Simulation summary

V3TaHf2N6 (R32, No. 155), lattice fixed to that of Hf2TaNb3N6 by DFT (r2SCAN) => mean density of states in a window of roughly ±0.4 eV centred on EF 0.477 states/eV per atom
Ti4W2C5Si (P3m1, No. 156) by r2SCAN+SOC => mean density of states in a window of roughly ±0.4 eV centred on EF 0.473 states/eV per atom
ZnRhIrTa (Imm2, No. 44) by r2SCAN+D3(BJ) => mean density of states in a window of roughly ±0.4 eV centred on EF 0.281 states/eV per atom
Al3Ga2BN2As4 (Cm, No. 8) by hybrid DFT (HSE06) => mean density of states in a window of roughly ±0.4 eV centred on EF 0.042 states/eV per atom
WMoV3 (Cmcm, No. 63) by vdW-DF-cx => mean density of states in a window of roughly ±0.4 eV centred on EF 1.062 states/eV per atom
ordered La3Zn2Al0.5Ga0.5 (I4/mmm, No. 139) by SCAN+rVV10 => mean density of states in a window of roughly ±0.4 eV centred on EF 0.860 states/eV per atom
CrHfAs2 (P-3m1) by r2SCAN+SOC => mean density of states in a window of roughly ±0.4 eV centred on EF 0.419 states/eV per atom, maximum atom-resolved spin moment 3.253 Bohr magnetons, largest orbital moment magnitude on any atom 0.018 Bohr magnetons
Cs2CdBr (Cmcm) by optB88-vdW => mean density of states in a window of roughly ±0.4 eV centred on EF 0.459 states/eV per atom
Nb6Pt3CuNi2 (C2/m) by DFT-LDA => mean density of states in a window of roughly ±0.4 eV centred on EF 0.713 states/eV per atom
Mg6Ca3Sr2Ba (C2/m, No. 12) by hybrid DFT (HSE06) => mean density of states in a window of roughly ±0.4 eV centred on EF 0.743 states/eV per atom, highest Γ-point phonon frequency of the simulation cell 181.5 1/cm, mixing enthalpy with respect to P4/mmm BaCaMg2 and P4/mmm SrCaMg2 1.877 meV atom⁻¹
NiPdCaP2 (F222, No. 22) by WC => mean density of states in a window of roughly ±0.4 eV centred on EF 0.471 states/eV per atom
AlMoNb2C2 (P63mc, No. 186) by rev-vdW-DF2 => mean density of states in a window of roughly ±0.4 eV centred on EF 0.411 states/eV per atom
CoAlCa2O5 (P1, No. 1) by DFT (PBEsol) (remark: not the ground state) => mean density of states in a window of roughly ±0.4 eV centred on EF 0.370 states/eV per atom, spin polarization around the Fermi energy -65.69 %, maximum atom-resolved spin moment 2.631 Bohr magnetons, mixing enthalpy with respect to Ima2 Ca2Al2O5 and Ima2 Ca2Co2O5 37.85 meV atom⁻¹
Nb2Rh2BiSb (P-4m2) by DFT (r2SCAN) (remark: doubtful) => mean density of states in a window of roughly ±0.4 eV centred on EF 0.737 states/eV per atom, maximum atom-resolved spin moment 1.226 Bohr magnetons
TaZrHfN3 (C2/c, No. 15) by LDA (VWN) => mean density of states in a window of roughly ±0.4 eV centred on EF 0.354 states/eV per atom
Ga2In2N3Sb (Pm, No. 6) by DFT-LDA => mean density of states in a window of roughly ±0.4 eV centred on EF 0.137 states/eV per atom
Y3N2 (C2/m) by rMS-RPBEl => mean density of states in a window of roughly ±0.4 eV centred on EF 0.344 states/eV per atom
Mn3CuN (manganese copper nitride) (P-4m2, No. 115), lattice fixed to that of Mn3GaN by MS1 => mean density of states in a window of roughly ±0.4 eV centred on EF 0.675 states/eV per atom, maximum atom-resolved spin moment 3.178 Bohr magnetons; vs experiment: unstrained Mn3CuN (tetragonal, P4/mmm): ordered moment 1.12 μB (for Mn, Mn III site, approximate)
Sr3Zn (P4/mmm) by r2SCAN+SOC => mean density of states in a window of roughly ±0.4 eV centred on EF 0.960 states/eV per atom
Ga4InAs2N2Sb (Cm, No. 8) by optB88-vdW => mean density of states in a window of roughly ±0.4 eV centred on EF 0.100 states/eV per atom
InTi4 (Immm, No. 71) by DFT (r2SCAN) => mean density of states in a window of roughly ±0.4 eV centred on EF 1.140 states/eV per atom
Fe2CaBa3S9 (P3m1, No. 156) by DFT (PBEsol) (remark: not the ground state) => mean density of states in a window of roughly ±0.4 eV centred on EF 0.838 states/eV per atom, maximum atom-resolved spin moment 1.925 Bohr magnetons
Nb4W (P-1, No. 2) by hybrid DFT (HSE06) => mean density of states in a window of roughly ±0.4 eV centred on EF 0.970 states/eV per atom
ZnCo3N (Pm-3m) by DFT (r2SCAN) => mean density of states in a window of roughly ±0.4 eV centred on EF 0.615 states/eV per atom, spin polarization around the Fermi energy -50.08 %, highest Γ-point phonon frequency of the simulation cell 653.6 1/cm, maximum atom-resolved spin moment 1.226 Bohr magnetons